[GGA-PBEsol] LuScB2O6 (R-3), neutral Lu vacancy, 40-atom cell: total spin magnetic moment of the cell = 2.995 μ_B, maximum local spin moment = 0.192 μ_B
[TASK] Ni2VPO7 (Cm), neutral antisite vanadium on the Ni sublattice, 33-atom cell: total spin magnetic moment of the cell = 13 μ_B, maximum local spin moment = 1.943 μ_B
[r2SCAN+rVV10] Na2H4BO4Cl (P4/nmm), Te_Cl defect, 1 in 4: total spin magnetic moment of the cell = 1 μ_B, maximum local spin moment = 0.363 μ_B
[HSEsol] LuFe4Al8 (I4/mmm), V_Al^{×} defect (14-fold site), 26-atom cell (remark: doubtful): total spin magnetic moment of the cell = 18.73 μ_B